{"formula": "sapphire (Al2O3)", "case": "Rh_i, μ_tot(q = +1) = 2 μB, μ_tot(q = 0) = 1 μB", "xc": "HISS", "remark": "this method missed its lab check", "transition level above valence band (+1/0) [eV]": 6.48, "transition level below conduction band (+1/0) [eV]": 2.97}